AlGaSc2O6 in Cm, #8
functional: LAK
remark: doubtful
m_h* (harmonic average over directions): 1.855 m0

ordered Ge0.1Si0.9 in I-4, #82, lattice parameters set to SnSi9 values
functional: revPBE
m_h* (harmonic average over directions): 0.196 m0